MnFeNi4Ga2 in P4/mmm, tetragonal by DFT-PBEsol -> density 8.786 g/cm³, mean distance to the nearest neighbour 2.495 Å, lattice constant a 3.691 Å, lattice constant c 6.729 Å, mean distance from the Ni site to its 12 nearest neighbours 2.535 Å